According to transition-state theory on optB88-vdW//r2SCAN+rVV10, the reaction Ru(EtCp)2 → C14H17Ru* + H* (by C-H scission; Ru(EtCp)2 = bis(ethylcyclopentadienyl)ruthenium) at a full inhibitor layer of p-toluidine (bound by toluidine → C7H8N* + ½ H2; 1.9 per nm²), less one molecule per cell, on bare Ru(0001) (1.57 nm² cell, gas at 10 Pa) (remark: not checked against measurements; a higher saddle may lie on the way; assumes that the H is carried off; with estimated vibrations) has a common logarithm of the net per-site reaction rate in s⁻¹ at 150 °C, competition from other reactions ignored of -0.5, a common logarithm of the net per-site reaction rate in s⁻¹ at 250 °C, competition from other reactions ignored of 2.1 and a common logarithm of the net per-site reaction rate in s⁻¹ at 350 °C, competition from other reactions ignored of 3.7. According to optB88-vdW//r2SCAN+rVV10, the reaction [C3H5O]* + Hf(NMe2)4 → NMe2* + [C3H5O]Hf(NMe2)3* (Hf(NMe2)4 = tetrakis(dimethylamido)hafnium) at a full inhibitor layer of acetone (bound by acetone → C3H5O* + ½ H2; 4.7 per nm²), less one molecule per cell, on bare tungsten(110) (simulation cell cross-section 1.48 nm²) (remark: not checked against measurements) has a reaction energy to the adsorbed products, relative to the separated reactants of -0.27 eV. According to transition-state theory on r2SCAN+rVV10, the reaction O-H* + Cu(dmap)2 → O-Cu(dmap)* + Hdmap (Cu(dmap)2 = bis(1-dimethylamino-2-propoxo)copper) on a-SiO2 slab with 4.1 surface OH per nm² (1.45 nm² periodic slab, gas held at 10 Pa) (remark: this method missed its lab check on sticking probabilities; no saddle was found; one patch of a glass that a learned potential made; the slab has a lower form) has a log10 of the reactive uptake coefficient at 250 °C of 0.0. At the r2SCAN+rVV10 level, the reaction CH3O3S* + H2 → MeSO3H + H* at a full inhibitor layer of methanesulfonic acid (bound by MeSO3H → CH3SO3* + ½ H2; 5.6 per nm²) on bare TiN(100) surface (simulation cell cross-section 1.78 nm²) shows a d_TS(H–O) of the bond formed in the reaction of 1.06 Å, an interatomic H–H distance at the TS for a bond that breaks of 1.20 Å, a shorter of the two scissile oxygen–titanium bond distances at the transition state of 2.19 Å, an oxygen–titanium distance in the transition state for the longer of the two such bonds broken in the reaction of 2.22 Å, a lower limit on the imaginary-mode wavenumber at the TS of 904 cm⁻¹ and a ZPE(TS) − ZPE(separated reactants) of 0.10 eV. According to transition-state theory on HSE06-D3(BJ)//r2SCAN+rVV10, (cyclopentadienyl)indium adsorbed on a full inhibitor layer of (dimethylamino)trimethylsilane (bound by SiMe3(NMe2) + H* → SiC3H9* + C2H7N; 2.5 per nm²) on a-HfO2 slab with 6.7 surface OH per nm² (1.19 nm² periodic slab, gas held at 10 Pa) (remark: not checked against measurements; one patch of a glass that a learned potential made; with estimated vibrations) has a log10 θ_eq of the intact molecule at 250 °C, neglecting reactions of -5.7. At the transition-state theory on ωB97M-V//r2SCAN+rVV10 level, the reaction [C2H5O]* + Mo(NtBu)2(NMe2)2 → NMe2* + [C2H5O]Mo(NtBu)2(NMe2) (Mo(NtBu)2(NMe2)2 = bis(tert-butylimido)bis(dimethylamido)molybdenum) at a full inhibitor layer of ethanol (bound by EtOH + OH* → C2H5O* + H2O; 5.4 per nm²), less one molecule per cell, on a-Al2O3 slab with 7.2 surface OH per nm² (1.11 nm² periodic slab, gas held at 10 Pa) (remark: not checked against measurements; from a constrained structure, not a true saddle; one patch of a glass that a learned potential made; the constraint may raise the top; the slab has a lower form; with estimated vibrations) shows a log10 of the reactive uptake coefficient at 250 °C of -16.4. At the r2SCAN+rVV10 level, H2O adsorbed on a full inhibitor layer of butyl(dimethylamino)dimethylsilane (bound by SiMe2(nBu)(NMe2) → SiC8H20N* + ½ H2; 1.3 per nm²) on bare copper(111) (simulation cell cross-section 1.48 nm²) (remark: this method missed its lab check on layers' densities and losses) shows a molecular adsorption energy, E(surface + molecule) − E(surface) − E(molecule) of -0.44 eV.